First-principles data

compound  case  method  remark  isotropic HFCC of ⁷Li [MHz]  ⁷Li dipolar hyperfine coupling T (A∥ = a_iso + 2T) [MHz]  e²qQ/h for ⁷Li [MHz]  Voronoi spin population of the atom [electrons]
beta-Ga2O3  Li at the Ga position paired with the O vacancy, charge -1, spin 1/2, on the O site with 3 Ga at a mean 1.91 Å and the Ga site with 6 O at a mean 2.00 Å, about C1 symmetry, nucleus: Li with 5 O at 1.93 to 2.25 Å, part of the defect, 3.45 Å from the atom with the most spin  DD-PBE0 on HSE06 geometries  this charge is never the stable one  0.49  1.11  -0.17  0.034